{"compound": "orthorhombic MgZrRh", "space_group": "Pnma", "system": "(001)-oriented surface, d_slab = 16.3 Å", "method": "PET-MAD-S 1.6 (machine-learned potential)", "surface energy [J m-2]": 1.99}
{"compound": "tetragonal NbCrPt6", "space_group": "P4/mmm", "system": "point defect Mo_Cr, 1-in-4 replacement", "method": "mBEEF", "remark": "doubtful: it includes the strain energy of another functional's geometry", "substitution energy [eV]": 1.03}
{"compound": "tetragonal ordered CsCl0.75Br0.25", "space_group": "I4/mmm", "system": "neutral point defect V_Cs (next to 2 Br and 4 Cl), 32-atom supercell, elemental reference states", "method": "PET-OMat-S (machine-learned potential)", "formation energy E_f [eV]": 2.99}
{"compound": "Mg4ZnSn3", "space_group": "P4/mmm", "system": "(110) surface, 9.1 Å film", "method": "HSE", "remark": "doubtful", "N(E) within ~0.2 eV of E_F [states/eV per atom]": 0.221}
{"compound": "Co2NiCuAl4", "space_group": "Amm2", "system": "Ga substituting for Al (site 1 of 2), 1 in 16", "method": "GGA-PBEsol", "substitution energy [eV]": 0.49}
{"compound": "tetragonal PuNi2Si2", "space_group": "I4/mmm", "system": "point defect W_Pu, 1-in-8 replacement", "method": "GGA-PBEsol", "N(E) within ~0.4 eV of E_F [states/eV per atom]": 1.524, "spin polarization around the Fermi energy [%]": 6.93, "net μ_spin per cell [Bohr magnetons]": 6.468, "maximum local spin moment [Bohr magnetons]": 4.670}
{"compound": "cubic LaYAgZn", "space_group": "F-43m", "system": "(110)-oriented surface, d_slab = 10.3 Å", "method": "HSE", "calculated band-gap energy [eV]": 0.00}
{"compound": "Ca5Cu2Cd", "space_group": "I4/mcm", "method": "r²SCAN", "unit cell dimension a [Å]": 7.885, "c [Å]": 14.76}